We ran GGA-PBEsol on the Mg-Co compound MgCo2 in No. 227 (noncoplanar tetrahedral spin state) and found that its average nearest-neighbor distance ⟨dNN⟩ is 2.517 Å.
We ran r²SCAN on Al7NP6 in No. 160 (lattice parameters set to Ga7NP6 values) and found that its directional harmonic mean hole mass ⟨1/mh*⟩⁻¹ is 0.443 m₀.
We ran r²SCAN+D3(BJ) on CuAsS4 in No. 12 and found that its formation energy from the elements is 0.01 eV atom⁻¹.
We ran DFT-LDA on Hg4MgSe4Te in Imm2 (remark: doubtful: it includes the strain energy of another functional's geometry) and found that its formation energy from the elements is -0.32 eV atom⁻¹.